Simulation summary

AgAlCuIn₃ in I2₁2₁2₁, orthorhombic was studied in r²SCAN, where its mean interatomic distance between aluminum and its 10 nearest neighbouring atoms equals 2.974 Å.
Ag₂Al₅Cu₂In₃ in Fmm2, orthorhombic was studied in r²SCAN, where its mean interatomic distance between aluminum and its 10 nearest neighbouring atoms equals 2.886 Å.